| Formula | Symmetry | Case | Method | Calculated band gap [eV] |
|---|---|---|---|---|
| trigonal CoAgAl<sub>2</sub> | P-3m1, #164 | (11-20)-oriented surface, 8.5 Å film | GAM | 0.00 |
| VPd6Cu5 | Cmmm | - | HSE12s | 0.00 |
| Cs<sub>3</sub>K<sub>2</sub>AuAs<sub>2</sub> | - | thin (11-20)-oriented layer, about 9 Å thick (on the ordered crystal's own axes), with Ag for the outermost Au | HSE06 | 0.62 |
| orthorhombic Ge<sub>5</sub>Si<sub>2</sub>C | Cmm2, #35 | - | PBEsol | 0.00 |